{"compound": "YSiB", "space_group": "P6̄m2", "method": "G0W0@r²SCAN", "G0W0 electron lifetime at 2 eV [fs]": 14.5, "λ_IMFP of electrons at an energy of 2 eV (G0W0) [nm]": 10.3, "λ_IMFP of electrons at an energy of 5 eV (G0W0) [nm]": 1.6, "hot-hole lifetime at 2 eV (G0W0) [fs]": 15.1, "hot-hole inelastic mean free path λh at 2 eV from one-shot GW [nm]": 7.9}
{"compound": "Ga₄GeSb₂Se", "space_group": "I4̄", "method": "DFT-HSE06", "theoretical band gap [eV]": 0.82}